Crystal  Symmetry  System  Method  Ionization potential [eV]
NaIBr2  P63/mmc  (11-20) surface, 4.6 Å film  r2SCAN+D3(BJ)  6.61